We ran r²SCAN on Pd7Se6 (palladium selenide) in #123 and found that its density is 8.20 g/cm³, its energy above competing phases is 28 meV/atom, its cohesive energy is 3.72 eV/atom and its states at Fermi level is 0.53 per eV per atom.
Experiment gives NbB (Cmcm) a density of 7.5 g/cm³. We ran r²SCAN on CrB-type niobium monoboride in #63 and found that its density is 7.54 g/cm³, its cohesive energy is 7.16 eV/atom and its states at Fermi level is 0.233 per eV per atom.
We ran r²SCAN on the Ni-Os-Pt-Zn compound Ni4OsPt10Zn in #123 and found that its density is 18.10 g/cm³, its energy above competing phases is 52 meV/atom, its cohesive energy is 5.44 eV/atom and its states at Fermi level is 0.69 per eV per atom.
We ran r²SCAN on CoFeV5N7 (cobalt iron vanadium nitride) in #156 and found that its density is 6.59 g/cm³, its energy above competing phases is 65 meV/atom, its cohesive energy is 5.67 eV/atom and its states at Fermi level is 0.24 per eV per atom.
We ran r²SCAN+rVV10 on Cu2SiTeSe2 in #9 and found that its density is 5.52 g/cm³, its energy above competing phases is 20 meV/atom and its cohesive energy is 3.76 eV/atom.
When Ta15SnGeC14 in P21/m is calculated with r²SCAN, the density is 13.69 g/cm³, the energy above competing phases is 40 meV/atom, the cohesive energy is 8.13 eV/atom and the states at Fermi level is 0.32 per eV per atom.
When Fe3PtB2 (iron platinum boride) in #2 is calculated with r²SCAN, the density is 10.48 g/cm³, the energy above competing phases is 72 meV/atom, the cohesive energy is 5.55 eV/atom and the states at Fermi level is 0.48 per eV per atom.
When Ba2NiIrO6 (barium nickel iridium oxide) in #187 is calculated with r²SCAN+U, the density is 7.74 g/cm³, the energy above competing phases is 31 meV/atom and the states at Fermi level is 0.15 per eV per atom.
When NaCu6O8 (sodium copper oxide) in #225 is calculated with r²SCAN+U, the density is 4.77 g/cm³, the energy above competing phases is 127 meV/atom and the states at Fermi level is 0.19 per eV per atom.
Measurements on CaCN2 (R-3m) find a density of 2.29 g/cm³ (trigonal, 293 K). We ran r²SCAN on CaCN2 (calcium cyanamide) in #166 and found that its density is 2.30 g/cm³ and its cohesive energy is 5.84 eV/atom.
We ran LDA on Sr3CuZn2Si3 in Cmcm and found that its density is 4.55 g/cm³, its energy above competing phases is 4 meV/atom and its states at Fermi level is 0.22 per eV per atom.
When TaCu2AgTe2S2 in #119 is calculated with r²SCAN, the density is 5.89 g/cm³, the energy above competing phases is 36 meV/atom and the cohesive energy is 4.13 eV/atom.
We ran r²SCAN on NbTaTi2HfC4N in #8 and found that its density is 9.27 g/cm³, its cohesive energy is 7.60 eV/atom and its states at Fermi level is 0.279 per eV per atom.
We ran r²SCAN on the Ni-Cu-Zn compound NiCuZn2 in #139 and found that its density is 8.76 g/cm³, its cohesive energy is 3.04 eV/atom and its states at Fermi level is 0.396 per eV per atom.
We ran r²SCAN+rVV10 on NaSc18S21 (sodium scandium sulfide) in #189 and found that its density is 3.21 g/cm³, its energy above competing phases is 90 meV/atom, its cohesive energy is 5.65 eV/atom and its states at Fermi level is 0.30 per eV per atom.
We ran r²SCAN+rVV10 on TiNb6Se13 in P21/m and found that its density is 6.28 g/cm³, its energy above competing phases is 16 meV/atom, its cohesive energy is 5.10 eV/atom and its states at Fermi level is 0.23 per eV per atom.
We ran r²SCAN+rVV10 on Rb3K(TeO3)2 in P-3 and found that its density is 4.21 g/cm³, its energy above competing phases is 2 meV/atom and its cohesive energy is 3.78 eV/atom.
When Mg15Ti16RuO48 (magnesium titanium ruthenium oxide) in #146 is calculated with r²SCAN, the density is 4.06 g/cm³, the energy above competing phases is 41 meV/atom and the cohesive energy is 6.19 eV/atom.
When La6O10 in #12 is calculated with r²SCAN, the density is 6.32 g/cm³, the energy above competing phases is 23 meV/atom and the cohesive energy is 6.71 eV/atom.
We ran r²SCAN+rVV10 on Rb3Ga10Sb7 (rubidium gallium antimonide) in #109 and found that its density is 5.35 g/cm³, its energy above competing phases is -49 meV/atom and its cohesive energy is 2.96 eV/atom.
Experimentally, SO3 (P21/c) has a density of 2.42 g/cm³ (asbestos-like form). Experimentally, SO3 (phase not stated) has a cohesive energy of 1480.8 kJ/mol (298 K). When beta-sulfur trioxide in #14 is calculated with r²SCAN, the density is 2.39 g/cm³, the energy above competing phases is -186 meV/atom and the cohesive energy is 3.99 eV/atom.
When In2CdGeP4 in #31 is calculated with r²SCAN+rVV10, the density is 4.69 g/cm³, the energy above competing phases is 7 meV/atom and the cohesive energy is 3.36 eV/atom.
When Co2ZnB2 in Pmmn is calculated with r²SCAN, the density is 7.73 g/cm³, the energy above competing phases is 65 meV/atom, the cohesive energy is 4.83 eV/atom and the states at Fermi level is 0.30 per eV per atom.
When SmRuGe in I4/mmm is calculated with r²SCAN, the density is 8.67 g/cm³, the energy above competing phases is -63 meV/atom and the states at Fermi level is 0.35 per eV per atom.
We ran r²SCAN on Sc2Ge2O7 in Fd-3m and found that its density is 5.20 g/cm³, its energy above competing phases is -8 meV/atom and its cohesive energy is 6.02 eV/atom.
When Pt3Au in R3m is calculated with r²SCAN, the density is 20.53 g/cm³, the energy above competing phases is 23 meV/atom, the cohesive energy is 5.07 eV/atom and the states at Fermi level is 1.21 per eV per atom.
We ran r²SCAN+rVV10 on Pb14GdAgS16 (lead gadolinium silver sulfide) in #166 and found that its density is 7.40 g/cm³, its energy above competing phases is 13 meV/atom and its cohesive energy is 3.88 eV/atom.
When Mn15CuSe15Br in #8 is calculated with HSE06, the density is 4.33 g/cm³ and the energy above competing phases is 25 meV/atom.
We ran r²SCAN on B2AsP in #122 and found that its density is 4.19 g/cm³, its energy above competing phases is 17 meV/atom and its cohesive energy is 4.95 eV/atom.
We ran r²SCAN on ZnGeF6 (zinc hexafluorogermanate) in #148 and found that its density is 4.44 g/cm³, its energy above competing phases is -99 meV/atom and its cohesive energy is 3.98 eV/atom.
When the Sc-Al compound ScAl in #166 is calculated with r²SCAN, the density is 3.05 g/cm³, the energy above competing phases is 68 meV/atom, the cohesive energy is 4.22 eV/atom and the states at Fermi level is 0.91 per eV per atom.
We ran r²SCAN on Ti5C3O2 in #12 and found that its density is 5.13 g/cm³, its energy above competing phases is 38 meV/atom, its cohesive energy is 6.94 eV/atom and its states at Fermi level is 0.37 per eV per atom.